Simulation summary

the first intermediate in the aqueous cleavage of the Hf-O bond of HfF3-OSi(OH)3 (a cluster model of a silicate of Hf) by H3PO4, 3 further explicit waters, etchant at 1 mol/L, a path on which the metal first binds the new group; at this point: with the bond whole and a new group other than water on the metal
functional: B3LYP-D4/C-PCM
internuclear distance of the scissile Hf–O bond to the leaving group: 2.022 Å

hydrogenated amorphous silicon carbonitride (SiCN:H) with 39% H (modelled as Si36N22C28H54), reaction Si-N + NH3 → Si-NH2 + H-N of one molecule with one Si-N bond, at one 1.77 Å bond picked for a low transition state, with the attacked Si bonded to 2 N and 2 C, and the leaving N to 1 H and 2 Si at angles of 116° and 118° to the bond, with the molecule beside it, before it reacts
functional: r²SCAN+rVV10
remark: the glass is a bond-switching model
Bader charge on the attacked Si atom: 2.87 e
QTAIM charge of the leaving N atom: -1.99 e
net atomic charge of the molecule's N from Bader analysis: -1.19 e
q_Bader(transferred H): 0.40 e